DFT results

the Ag-Cd-In compound Ag₆CdIn (space group P4/mmm) was studied in OFR2, where its electronic DOS in a window of about ±0.2 eV centered on the Fermi energy equals 0.292 states/eV per atom.
SrCuSeF (space group P4/nmm) (+1.5% biaxial strain in the (001) plane, other dimensions held) was studied in LDA, where its CBM effective mass equals 0.21 m₀.
Within AM05, the Ni-Pd-Cu-Sn compound Ni₂PdCuSn₄ (space group P3̄m1) (remark: doubtful: it includes the strain energy of another functional's geometry) is found to have a formation enthalpy of -0.30 eV per atom.
Within RPA@r2SCAN, the Pt-Ti compound PtTi (space group C2/m) (remark: doubtful: it includes the strain energy of another functional's geometry) is found to have a formation enthalpy of -0.86 eV per atom.